{"formula": "ordered AgGaSe1.5S0.5", "sg": "C2", "xc": "rSCAN", "remark": "doubtful: it includes the strain energy of another functional's geometry", "mixing energy relative to AgGaS2 and AgGaSe2 in the I-42d structure [meV per atom]": 2.604}